Q: What does PET-OMat-S (machine-learned potential) give for Ti4AgZn [P4/mmm]?
A: The volume is 16.8 Å³/atom.

Task: estimate the HSE06 result for RbCdInI6 [P312].
Answer: volume 46.8 Å³/atom

Task: estimate the SevenNet-l3i5 (machine-learned potential) result for Ti2Ge [P-62m].
Answer: volume 16.5 Å³/atom

Q: What does r2SCAN give for In3Ga2P3Sb2 [F222]?
A: The volume is 26.9 Å³/atom.

Task: estimate the r2SCAN result for CuAgSb2S4 [Pmn21].
Answer: volume 22.4 Å³/atom

Task: estimate the PBEsol result for LiSmTe2 [R-3m].
Answer: volume 28.6 Å³/atom

Task: estimate the r2SCAN result for Sc2Hf2BiAs [Imma].
Answer: volume 22.0 Å³/atom

Task: estimate the PET-OMat-S (machine-learned potential) result for ordered Cd0.5Hg0.5Te0.75S0.25 [P1].
Answer: volume 33.9 Å³/atom